We ran r2SCAN on an O atom (bonded to 3 In; 3.16 Å from the defect) at interstitial H (charge +1; as a hydroxyl; nearest metals In at 2.6 Å, In at 2.8 Å, In at 2.9 Å, In at 2.9 Å and In at 3.1 Å) in amorphous In-Zn mixed oxide with a molar In-to-Zn ratio of 5:1 (remark: such values missed their lab check; a learned potential made the glass) and found that its nuclear quadrupole coupling constant C_Q of ¹⁷O is 5.35 MHz and its quadrupolar asymmetry is 0.18.
We ran HSE06 on r2SCAN geometries on an O atom (bonded to 2 Ga and 2 Zn; 3.53 Å from the defect) at interstitial H (charge -1; as a hydroxyl; nearest metals Ga at 2.4 Å, Zn at 2.5 Å, In at 2.6 Å, Zn at 2.8 Å and Zn at 2.8 Å) in amorphous In-Ga-Zn-O (In:Ga:Zn = 1:3:2) (remark: such values missed their lab check; a learned potential made the glass; metals trap two of the electrons, and in HSE06 such forms are almost never as stable as charge +1) and found that its nuclear quadrupole coupling constant C_Q of ¹⁷O is 2.94 MHz.
When an O atom (bonded to 1 Ga and 2 Zn; 3.41 Å from the defect) at interstitial H (charge +1; as a hydroxyl; nearest metals Zn at 2.4 Å, Zn at 2.4 Å, Zn at 2.7 Å, In at 2.8 Å and Ga at 2.9 Å) in InGaZnO4 (amorphous, low density, 5.24 g/cm³) is calculated with HSE06 on r2SCAN geometries (remark: such values missed their lab check; a learned potential made the glass; includes a lasting rearrangement of the glass; the sign means little, as η is near 1), the nuclear quadrupole coupling constant C_Q of ¹⁷O is -4.22 MHz.
We ran r2SCAN on an O atom (bonded to 1 In and 2 Ga at 1.85 to 2.11 Å) (the lower in coupling of 2 such) in amorphous In-Ga-Zn-O (In:Ga:Zn = 1:4:1) (defect-free, quenched sample 7) (remark: such values missed their lab check; a learned potential made the glass) and found that its nuclear quadrupole coupling constant C_Q of ¹⁷O is 5.15 MHz and its quadrupolar asymmetry is 0.65.
When an O atom (bonded to 2 In and 2 Zn; 2.47 Å from the defect) at interstitial H (charge -1; as H on metal; nearest metals Zn at 1.6 Å, In at 2.0 Å, In at 2.7 Å, Zn at 2.7 Å and Zn at 2.8 Å) in amorphous In-Zn oxide (In:Zn = 1:1) is calculated with HSE06 on r2SCAN geometries (remark: such values missed their lab check; a learned potential made the glass; usually not the lowest form at this charge; includes a lasting rearrangement of the glass), the nuclear quadrupole coupling constant C_Q of ¹⁷O is -1.37 MHz.
We ran r2SCAN on an O atom (bonded to 3 In; 3.38 Å from the defect) at an O vacancy (charge +2; the missing O was bonded to 4 In; nearest metals In at 2.1 Å, In at 2.4 Å, In at 2.4 Å, In at 2.7 Å and In at 3.6 Å) in amorphous In-Ga-Zn-O (In:Ga:Zn = 10:1:1) (remark: such values missed their lab check; a learned potential made the glass) and found that its nuclear quadrupole coupling constant C_Q of ¹⁷O is 5.70 MHz and its quadrupolar asymmetry is 0.56.
We ran r2SCAN on an O atom (bonded to 4 Zn; 3.24 Å from the defect) (the higher in coupling of 2 such) at an O vacancy (charge 0; the missing O was bonded to 4 Zn; nearest metals Zn at 1.5 Å, Zn at 1.5 Å, Zn at 1.9 Å, Zn at 2.4 Å and Zn at 3.4 Å) in amorphous Ga-Zn mixed oxide with a molar Ga-to-Zn ratio of 1:5 (remark: such values missed their lab check; a learned potential made the glass) and found that its nuclear quadrupole coupling constant C_Q of ¹⁷O is 1.89 MHz and its quadrupolar asymmetry is 0.41.
We ran HSE06 on r2SCAN geometries on an O atom (bonded to 2 Ga and 1 Zn; 3.41 Å from the defect) at an O vacancy (charge 0; the missing O was bonded to 2 Ga and 1 Zn; nearest metals Ga at 1.6 Å, Ga at 1.6 Å, Zn at 2.3 Å, Ga at 2.9 Å and Ga at 3.2 Å) in amorphous Ga-Zn mixed oxide with a molar Ga-to-Zn ratio of 5:1 (remark: such values missed their lab check; a learned potential made the glass) and found that its nuclear quadrupole coupling constant C_Q of ¹⁷O is 6.16 MHz.